Simulation summary

MnVF<sub>6</sub> in P-1; r²SCAN+U; EFG tensor eigenvalue V<sub>zz</sub> for Mn: -1.34 ×10²¹ V/m²; electric field gradient asymmetry η at the manganese nucleus: 0.95; Mn quadrupolar coupling magnitude: 10.7 MHz; highest Mn NQR frequency: 2.85 MHz; EFG tensor eigenvalue V<sub>zz</sub> for V: 10.7 ×10²¹ V/m²; electric field gradient asymmetry η at the vanadium nucleus: 0.12
ScCoIrSi<sub>2</sub> in I-4m2; r2SCAN; EFG tensor eigenvalue V<sub>zz</sub> for Sc: -1.36 ×10²¹ V/m²; electric field gradient asymmetry η at the scandium nucleus: 0.00; Sc quadrupolar coupling magnitude: 7.24 MHz; highest Sc NQR frequency: 1.55 MHz; EFG tensor eigenvalue V<sub>zz</sub> for Co: -2.12 ×10²¹ V/m²; electric field gradient asymmetry η at the cobalt nucleus: 0.00
Sc2Rh5Ir in Pbam; r2SCAN; EFG tensor eigenvalue V<sub>zz</sub> for Sc: 0.28 ×10²¹ V/m²; electric field gradient asymmetry η at the scandium nucleus: 0.07; Sc quadrupolar coupling magnitude: 1.48 MHz; highest Sc NQR frequency: 0.316 MHz
SrGa<sub>3</sub>Al<sub>9</sub>O<sub>19</sub> in P6<sub>3</sub>/mmc; r2SCAN; EFG tensor eigenvalue V<sub>zz</sub> for Sr: -2.08 ×10²¹ V/m²; electric field gradient asymmetry η at the strontium nucleus: 0.00; Sr quadrupolar coupling magnitude: 15.3 MHz; highest Sr NQR frequency: 2.55 MHz